Simulation summary

At the transition-state theory on HSE06-D3(BJ)//r2SCAN+rVV10 level, the reaction Ru(CO)3(tmm·H)* + H2 → RuH(CO)3(tmm·H)* + H* (with that H on an atom that held the fragment) on amorphous SiO$_2$ slab with a surface OH density of 4.1 nm⁻² bearing the O-Ru(CO)$_3$(tmm·H)* species from addition of Ru(tmm)(CO)$_3$ to O-H* (1.45 nm² cell, gas at 10 Pa) (remark: not checked against measurements; one patch of a glass that a learned potential made; the slab has a lower form; with estimated vibrations) shows a common logarithm of the forward reaction rate coefficient (per second, from the adsorbed state) at 250 °C of -1.0. At the transition-state theory on optB88-vdW//r2SCAN+rVV10 level, the reaction [C2H3O2]* + Ru(EtCp)(dmpd) → dmpd* + [C2H3O2]Ru(EtCp) (Ru(EtCp)(dmpd) = (2,4-dimethylpentadienyl)(ethylcyclopentadienyl)ruthenium) at a full inhibitor layer of acetic acid (bound by AcOH + NH2* → C2H3O2* + NH3; 4.3 per nm²) on amorphous Si$_3$N$_4$ surface with 4.3 NH$_2$ nm⁻² and 4.3 NH nm⁻² (1.16 nm² cell, gas at 10 Pa) (remark: not checked against measurements; from a constrained structure, not a true saddle; its edge-sharing tetrahedra may be unusually reactive; one patch of a glass that a learned potential made; the slab has a lower form; with estimated vibrations) shows a common logarithm of the forward reaction rate coefficient (per second, from the adsorbed state) at 250 °C of -40.0.